Calculated properties

InGaZnO4 in the amorphous state, O atom (bonded to 1 In, 1 Ga and 2 Zn; 3.90 Å from the defect) at interstitial H (charge +1; as a hydroxyl; nearest metals Ga at 2.5 Å, Zn at 2.5 Å, Zn at 2.5 Å, Zn at 2.6 Å and Ga at 3.0 Å) by HSE06 on r2SCAN geometries (remark: such values missed their lab check; a learned potential made the glass) -> C_Q(¹⁷O) -2.69 MHz